Relaxed structures from a DFT study of interstitial F at the (111) twin boundary in MnP-type NiSi

They can include metastable forms and reference structures, such as a clean host or a free molecule. Learned potentials proposed many of the starting structures, and made any amorphous part.

A slab (FNi120Si120), relaxed in r2SCAN with the first 42 atoms held:
241
Lattice="10.3848 6.2326 0 -7.9396 6.2326 0 0 0 37.08" pbc="T T F"
Si -6.46 6.604 17.323
Si -0.352 6.603 17.323
Si 5.756 6.603 17.323
Ni -4.723 5.061 17.432
Ni 1.385 5.062 17.432
Ni 7.494 5.061 17.432
Si -2.501 4.282 17.643
Si 3.607 4.282 17.643
Si 1.776 10.515 17.643
Ni 2.162 2.571 17.686
Si -0.055 3.265 17.675
Ni 0.33 8.804 17.686
Ni 6.438 8.804 17.686
Si -1.886 9.498 17.675
Si 4.222 9.498 17.675
Si -4.05 7.264 17.844
Si 2.059 7.263 17.844
Si 8.167 7.263 17.844
Ni 0.085 1.333 18.978
Ni -0.811 5.036 18.977
Ni 5.298 5.035 18.977
Ni -1.746 7.565 18.978
Ni 4.362 7.565 18.978
Ni 3.466 11.268 18.977
Si -4.04 7.27 20.108
Si 2.068 7.269 20.108
Si 8.176 7.269 20.108
Ni 2.168 2.575 20.275
Si -0.048 3.268 20.272
Si -2.494 4.283 20.309
Si 3.614 4.283 20.309
Ni 0.337 8.808 20.275
Ni 6.445 8.808 20.275
Si -1.879 9.5 20.272
Si 4.229 9.5 20.272
Si 1.783 10.516 20.309
Ni -4.713 5.064 20.511
Ni 1.395 5.064 20.511
Ni 7.504 5.064 20.511
Si -6.449 6.605 20.629
Si -0.341 6.605 20.629
Si 5.767 6.605 20.629
F 4.419 3.38 5.483
Ni -0.916 0.995 6.516
Ni -2.729 7.044 6.467
Ni 3.292 7.243 6.487
Ni -1.652 4.852 6.889
Ni 4.438 4.966 6.871
Ni 2.602 11.111 6.851
Si 4.314 2.751 7.099
Si -5.603 5.242 7.174
Si 0.524 5.223 7.208
Si 6.616 5.287 7.236
Si 0.752 1.95 7.544
Si -1.76 2.775 7.514
Si -1.133 8.125 7.508
Si 5.001 8.143 7.51
Si 2.469 9.027 7.489
Ni -3.937 3.628 7.617
Ni 0.308 9.865 7.59
Ni 2.212 3.642 7.651
Ni -5.037 7.372 7.803
Ni 1.032 7.357 7.877
Ni 7.165 7.367 7.899
Si 8.893 5.792 8.049
Si -3.337 5.779 8.089
Si 2.779 5.835 8.076
Ni 5.906 3.675 8.775
Ni -7.128 6.212 8.788
Ni -1.031 6.202 8.811
Ni 5.072 6.209 8.818
Ni -0.119 3.704 8.946
Ni 4.14 9.935 8.899
Si -4.016 4.012 9.802
Si 2.114 4.025 9.82
Si 0.226 10.234 9.773
Ni -2.247 2.528 9.938
Ni 3.864 2.522 9.936
Ni 2.022 8.762 9.922
Si 0.013 1.739 10.114
Si -5.46 6.988 10.085
Si 0.636 6.98 10.119
Si 6.74 6.988 10.132
Si -1.828 8.008 10.072
Si 4.286 7.992 10.11
Ni -3.225 6.22 10.32
Ni 2.885 6.22 10.337
Ni 8.98 6.207 10.31
Si 4.61 4.648 10.453
Si -1.506 4.669 10.492
Si 2.762 10.898 10.467
Ni -5.393 4.995 11.273
Ni 0.724 4.99 11.294
Ni 6.828 4.99 11.282
Ni 1.693 2.492 11.536
Ni -0.141 8.729 11.523
Ni 5.973 8.732 11.538
Si -2.154 2.814 12.221
Si 3.95 2.809 12.204
Si 2.117 9.044 12.207
Ni -0.443 1.288 12.441
Ni -2.274 7.526 12.428
Ni 3.836 7.528 12.444
Si -3.674 5.755 12.602
Si 2.438 5.76 12.614
Si 8.543 5.755 12.602
Si -6.134 6.74 12.663
Si -0.025 6.749 12.674
Si 6.08 6.745 12.674
Ni -1.425 4.985 12.796
Ni 4.683 4.978 12.777
Ni 2.847 11.215 12.782
Si 0.283 3.448 13.028
Si -1.548 9.681 13.018
Si 4.558 9.689 13.024
Ni -3.558 3.757 13.743
Ni 2.552 3.755 13.736
Ni 0.717 9.988 13.735
Ni -4.41 7.504 13.987
Ni 1.703 7.506 13.996
Ni 7.809 7.502 13.994
Si -0.321 1.556 14.732
Si -2.154 7.787 14.722
Si 3.957 7.791 14.732
Ni -6.544 6.263 14.978
Ni -0.434 6.264 14.982
Ni 5.674 6.262 14.98
Si -1.843 4.52 15.087
Si 4.266 4.517 15.08
Si 2.433 10.75 15.081
Si -4.31 5.504 15.171
Si 1.801 5.5 15.172
Si 7.908 5.499 15.173
Ni 0.405 3.72 15.31
Ni -1.427 9.951 15.305
Ni 4.682 9.955 15.308
Si 2.118 2.199 15.479
Si 0.285 8.432 15.48
Si 6.393 8.431 15.482
Ni -1.718 2.547 16.219
Ni -3.547 8.779 16.217
Ni 2.561 8.78 16.22
Ni -2.574 6.268 16.494
Ni 3.535 6.266 16.495
Ni 9.643 6.266 16.495
Ni -2.56 6.27 21.451
Ni 3.548 6.27 21.451
Ni 9.656 6.271 21.451
Ni -1.708 2.552 21.734
Ni -3.539 8.785 21.734
Ni 2.569 8.785 21.734
Si 2.127 2.202 22.477
Si 0.295 8.435 22.477
Si 6.403 8.435 22.477
Ni 0.417 3.723 22.634
Ni -1.414 9.956 22.634
Ni 4.694 9.956 22.634
Si -4.301 5.508 22.773
Si 1.808 5.508 22.773
Si 7.916 5.508 22.773
Si -1.833 4.524 22.87
Si 4.275 4.524 22.871
Si 2.444 10.757 22.87
Ni -6.536 6.268 22.979
Ni -0.428 6.268 22.979
Ni 5.68 6.268 22.979
Si -0.312 1.562 23.217
Si -2.144 7.794 23.217
Si 3.965 7.794 23.218
Ni -4.398 7.508 23.961
Ni 1.71 7.508 23.961
Ni 7.818 7.508 23.961
Ni -3.552 3.764 24.211
Ni 2.556 3.764 24.211
Ni 0.725 9.997 24.211
Si 0.295 3.454 24.923
Si -1.537 9.687 24.923
Si 4.572 9.687 24.923
Ni -1.419 4.992 25.172
Ni 4.69 4.992 25.172
Ni 2.858 11.225 25.172
Si -3.663 5.762 25.342
Si 2.445 5.762 25.342
Si 8.553 5.762 25.342
Si -6.115 6.746 25.293
Si -0.007 6.746 25.293
Si 6.101 6.746 25.293
Ni -0.425 1.294 25.507
Ni -2.256 7.527 25.507
Ni 3.852 7.527 25.508
Si -2.147 2.819 25.723
Si 3.961 2.819 25.723
Si 2.13 9.052 25.723
Ni 1.705 2.502 26.434
Ni -0.126 8.735 26.434
Ni 5.982 8.735 26.434
Ni -5.37 4.982 26.663
Ni 0.738 4.982 26.663
Ni 6.846 4.982 26.663
Si -1.507 4.686 27.48
Si 4.601 4.686 27.48
Si 2.77 10.918 27.48
Ni -3.217 6.218 27.619
Ni 2.891 6.218 27.619
Ni 8.999 6.218 27.619
Si 0.029 1.735 27.831
Si -1.803 7.967 27.831
Si 4.306 7.967 27.831
Si -5.478 6.957 27.868
Si 0.63 6.957 27.868
Si 6.738 6.957 27.868
Ni -2.246 2.505 27.986
Ni 3.862 2.505 27.986
Ni 2.031 8.737 27.986
Si -3.958 4.059 28.173
Si 2.15 4.059 28.173
Si 0.318 10.292 28.173
Ni -0.111 3.721 28.952
Ni 5.997 3.721 28.952
Ni 4.166 9.954 28.952
Ni -7.19 6.209 29.25
Ni -1.082 6.209 29.25
Ni 5.026 6.209 29.25
Si -3.228 5.893 30.006
Si 2.88 5.893 30.006
Si 8.988 5.893 30.006
Ni -5.089 7.364 30.095
Ni 1.019 7.364 30.095
Ni 7.127 7.364 30.095
Si -1.77 2.766 30.347
Si 4.338 2.766 30.347
Ni -3.912 3.622 30.338
Ni 2.196 3.622 30.338
Si 2.507 8.998 30.347
Ni 0.365 9.855 30.338
Si 0.614 1.98 30.392
Si -1.218 8.213 30.392
Si 4.89 8.212 30.392
Si -5.512 5.217 30.598
Si 0.596 5.217 30.598
Si 6.704 5.217 30.598
